DFT results

crystal; space group; system; functional; remark; result; lab value
In2SSe; -; sheet; GLLB-SC; -; hole effective mass m_h* harmonically averaged over directions 4.037 m0; -
O6SrTaYZn; F-43m; -; PBEsol; doubtful; hole effective mass m_h* harmonically averaged over directions 0.694 m0; -
AlIn2Se2Te; Cm; -1% biaxial strain in the (001) plane; r2SCAN+D3(BJ); -; "hole effective mass m_h* harmonically averaged over directions 0.323 m0; strain energy E_s 1.721 meV per atom; average in-plane normal stress (+ tensile, − compressive) -0.907 GPa"; -
S2Se4W3; P3m1; +1.5% uniaxial strain along [11-20], other dimensions held; rev-vdW-DF2; -; "hole effective mass m_h* harmonically averaged over directions 0.902 m0; strain energy E_s 2.642 meV per atom; σ_uniaxial (tensile > 0) 2.853 GPa"; -
Cl3Cs2Tl; Immm; -; LDA; doubtful; hole effective mass m_h* harmonically averaged over directions 1.429 m0; -
F4SbTl; C2; -; PBEsol; doubtful: two programs disagree under PBEsol; "hole effective mass m_h* harmonically averaged over directions 2.375 m0; VRH Poisson's ratio 0.330; polycrystalline shear wave velocity 0.979 km/s; Debye temperature from elastic constants 122.1 K"; -
β-krypton difluoride; -; at 1 GPa; rev-vdW-DF2; -; hole effective mass m_h* harmonically averaged over directions 1.961 m0; -
tin selenide (SnSe); P2_1/m; -; r2SCAN+rVV10; -; hole effective mass m_h* harmonically averaged over directions 0.130 m0; SnSe (orthorhombic, Pnma): hole mass = 0.15 m_e (density-of-states)
yttrium oxybromide (YOBr); P4/nmm; on the lattice of SbOBr; LDA; -; hole effective mass m_h* harmonically averaged over directions 0.781 m0; -
C14H8N2; P2_1; -; r2SCAN+D3(BJ); doubtful: two programs disagree under rVV10; hole effective mass m_h* harmonically averaged over directions 2.945 m0; -
Sc2Y2GaN5; R-3m; -; r2SCAN; -; "hole effective mass m_h* harmonically averaged over directions 0.564 m0; isotropic shear modulus μ (Hill approximation) 97.02 GPa; Young's modulus E in the Hill approximation 249.0 GPa; c11 342.2 GPa; c12 137.1 GPa"; -
AlO6Y3; R3; at 3 GPa; PBEsol; doubtful; hole effective mass m_h* harmonically averaged over directions 2.096 m0; -